* oxygen interstitial (O_i) in the vicinity of the bixbyite In2O3(001)–amorphous Al2O3 interface, interface 2, depth 1.9 Å into a-Al2O3, CN(Al) = 2 and CN(In) = 1 for charge +2, CN(Al) = 4 for charge -2: HSE06 (remark: one site in one model) net spin magnetic moment in charge state -2 0.00 Bohr magnetons, closest-neighbor bond length of the O atom, to Al, charge state -2 1.78 Å, net atomic charge on the O atom from IAO population analysis, charge state -2 -0.88 e
* isolated system of one neutral technetium atom and one neutral osmium atom, lowest of the calculated electronic states: scalar-relativistic r2SCAN highest occupied one-electron energy level at an internuclear separation of 0.35 Å -3.52 eV, highest occupied one-electron energy level at an internuclear separation of 0.4 Å -3.32 eV, highest occupied one-electron energy level at an internuclear separation of 0.45 Å -3.70 eV, highest occupied one-electron energy level at an internuclear separation of 0.5 Å -3.64 eV, highest occupied one-electron energy level at an internuclear separation of 0.6 Å -2.60 eV, highest occupied one-electron energy level at an internuclear separation of 0.7 Å -4.11 eV
* one K atom on free-standing pristine monolayer 1T-SnS2: rev-vdW-DF2 on r2SCAN+rVV10 geometries (remark: not checked against measurements; may not be converged) Eb for penetration through the sheet, from the landing site 4.50 eV
* α-Al2O3 (R-3c), N on O's site next to a vacancy of O, charge +2, spin 1/2, about C1 symmetry, nucleus: Al with 4 O at 1.80 to 1.92 Å and 1 N at 1.92 Å, 1.92 Å from the atom with the most spin: HSE06 aluminum-27 nuclear quadrupole coupling eQV_zz/h 10.2 MHz, quadrupolar asymmetry parameter ηQ 0.81, Voronoi spin population of the atom -0.005 electrons, site-projected net spin of s character (PAW sphere) -0.002 electrons, p-orbital spin population in the atom's PAW sphere -0.004 electrons
* Ta3N5 (Cmcm), Cr on Ta's site, on the 8f site with 6 N neighbours at a mean 2.09 Å: HSE06 (remark: this method missed its lab check on levels) ZPL of the conduction-band-to-defect transition (initial charge state -1) 1.27 eV, dFC (electron capture, initial charge state -1) 0.73 eV, mean phonon energy Eph for capture of an electron by the -1 charge state 73 meV, lower limit on the Huang–Rhys factor for electron capture by a center of charge -1 10.0, classical energy barrier to non-radiative electron capture by the defect in charge state -1 0.10 eV
* Ti(N(CH3)2)3(NH3)Cp adsorbed on N/Ti-terminated TiN(100): RPBE//rev-vdW-DF2 (remark: the same calculation in rev-vdW-DF2 missed its lab check) ΔE_form (ref. Ti(s), CH4(g), NH3(g), H2(g)) 13.65 eV
* amorphous HfO2 with 6.7 OH per 100 Å² of surface, reaction C3H7Cl2Si* + H* → C3H8 + Cl2Si* at a full inhibitor layer of trichloro(propyl)silane (bound by Si(nPr)Cl3 + H* → SiC3H7Cl2* + HCl; 2.5 per nm²), supercell area of 1.19 nm²: r2SCAN+rVV10 (remark: one patch of a glass that a learned potential made) dTS(H–C) of the bond formed in the reaction 1.13 Å, dTS(Si–C) of the bond cleaved in the reaction 2.46 Å, dTS(O–H) of the bond cleaved in the reaction 1.97 Å, lower bound on the magnitude of the imaginary vibrational frequency at the transition state 113 1/cm
* hydroxylated α-cristobalite SiO2(101) (single silanols, 4.9 OH/nm²), surface O atom (bonded to Si, and to Hf of the adsorbate; 0.3 Å below the adsorbate-free surface's top heavy atom) beside the adsorbed product of the step O-HfI3* + NH3 → O-HfI2(NH2)* + HI (earlier: HfI4 binds at O-H and loses I as HI), surface coverage 0.61 nm⁻²: r2SCAN ΔSCF on r2SCAN+rVV10 geometries (remark: its lab check passed, but had no case like this; the product may have lower forms) oxygen 1s ionisation energy referred to the adsorbate-free surface's vacuum level after calibration against a single measured line 537.09 eV, EB(O 1s) − EB(substrate O 1s) -0.89 eV, initial-state term of ΔEB(O 1s) relative to the substrate line -0.11 eV, screening component of the substrate-referenced oxygen 1s binding-energy shift -0.78 eV
* hydrogen interstitial in the subsurface region of tetragonal WSi2(112) (Si-terminated), adsorbate density 9.7 H nm⁻² (8/cell), lowest-energy position of the weakest-bound atom for depths from 2.15 to 4.3 Å, remaining adsorbates on the surface: BEEF-vdW on rescaled rev-vdW-DF2 geometries (remark: the same calculation in rev-vdW-DF2 missed its lab check on pure metals) relative energy vs. surface H 1.50 eV
* clean Ru(0001), band of the symmetric Ru-N stretch of NH2 bonded to two Ru (mixed with the skeletal bend at Ru bonded to N and 9 Ru; one mode per cell) at the reacting site after the step NH3 → NH2* + H* (NH3 dissociates at a bond to H), simulation cell of 1.0 nm²: GGA-PBEsol (remark: not checked against measurements; the product may have lower forms) surface-normal component of the infrared intensity per cell 0.3 km/mol
* surface reaction TiF4* + H* → TiF3* + HF* on the Si-terminated (111) surface of C54 TiSi2: RPBE//rev-vdW-DF2 (remark: the saddle is only one stage's, and another may be higher; DFT didn't follow the whole path) Ea relative to separately adsorbed reactants 1.74 eV
* acid ionization of [Ti(H2O)6]³⁺ in water to H⁺ and the conjugate base [Ti(OH)(H2O)5]²⁺: PBE0-D3(BJ)/SMD//B3LYP-D4 with no outer waters and a literature proton hydration energy (remark: the same calculation in ωB97M-V/SMD missed its lab check; the method's mean absolute error on like measurements is 4.1 log units) acid ionization constant (pK_a) at 25 °C -5.0